{"formula": "Pt3O8", "sg": "R-3", "case": "ε_biax = -1% in the (0001) plane", "xc": "revTPSS", "computed energy gap [eV]": 0.0}